Crystal  Space group  Method  Result
C15H11BrO  P-1  DFT-HSE06  theoretical bandgap 2.99 eV
cubic NbMo2Cr  F-43m  DFT-r2SCAN  magnetic moment at the Nb site -0.28 Bohr magnetons; magnetic moment at the Cr site 1.22 Bohr magnetons
Ni3Ti-type HfPd3  -  DFT-r2SCAN  ħω_p 2.94 eV; square root of the mean-square Fermi velocity 5.85 ×10⁵ m/s; resistivity–mean free path product (ρλ) 36.7 ×10⁻¹⁶ Ω m²; lowest plasma frequency ωp 2.74 eV; max. plasma freq. 3.31 eV; product of resistivity and electron mean free path along the most favourable axis 26.7 ×10⁻¹⁶ Ω m²
triclinic C12H10Cl2N2O4Pd  P-1  DFT-HSE06  theoretical bandgap 2.74 eV
tetragonal Y3ScIr4  P4/mmm  DFT-r2SCAN  N(EF) with SOC 0.29 per eV per atom; cohesive energy with SOC 6.11 eV/atom
Sc4TiAl3  P4/mmm  DFT-r2SCAN  incompressibility 80 GPa
rhombohedral Y8PTe4Se3  R-3m  r²SCAN+rVV10  wavelength of the reflectance dip 420 nm; reflectivity at the dip 19 %
CaCuAuP  P4/nmm  DFT-r2SCAN  unscreened Drude plasma frequency ħω_p 4.60 eV; minimum Drude plasma frequency over polarization directions 1.46 eV; ħω of the lowest plasmon 13.17 eV; absorptance averaged over the solar spectrum in the opaque limit 47 %; luminous transmittance T_lum for a 10 nm thin film 43 %; width of the energy range where the principal components of Re ε differ in sign 0.43 eV
orthorhombic RbK2MgCl5  Immm  r²SCAN+rVV10  hole effective mass along [010] 0.79 m_0; hole effective mass along [001] 34 m_0
orthorhombic Rb2AgMgCl5  Cmc2_1  r²SCAN+rVV10  shortest Ag–Cl bond length 2.43 Å; shortest Mg–Cl bond length 2.44 Å; shortest Rb–Cl bond length 3.16 Å
InAlP2  P-4m2  r²SCAN+SOC  magnitude of the valence-band spin splitting 0.00 meV; conduction-band split-off energy 0.054 eV; conduction-band spin splitting 1 meV; coefficient α of the linear-in-k spin splitting in the conduction band 0.11 eV Å
orthorhombic Sc2Cu2Ga  Immm  DFT-r2SCAN  Sc 3d PDOS at EF (states/eV/Sc atom) 1.09; Cu 3d PDOS at EF (states/eV/Cu atom) 0.094; Ga 4s PDOS at EF (states/eV/Ga atom) 0.029; Ga 4p PDOS at EF (states/eV/Ga atom) 0.37
orthorhombic La2Pd3Ge5  Ibam  DFT-r2SCAN  mean atoms-in-molecules (AIM) charge on La 1.56 e; mean atoms-in-molecules (AIM) charge on Pd -0.72 e; mean atoms-in-molecules (AIM) charge on Ge -0.19 e
PbHo2S4  Pnma  DFT-r2SCAN  n(Pb 6s) per atom summed over filled states 2.0; occupied Pb 6s band centre relative to the VBM -6.67 eV; n(Pb 6p) per atom summed over filled states 1.4; n(Ho 5d) per atom summed over filled states 1.8; n(S 3p) per atom summed over filled states 4.8; occupied S 3p band centre relative to the VBM -1.75 eV
monoclinic FeUBr6  C2/m  r²SCAN+U+rVV10  average volume per atom 30.7 Å³ per atom
YTaRu2  Fm-3m  DFT-r2SCAN  incompressibility 190 GPa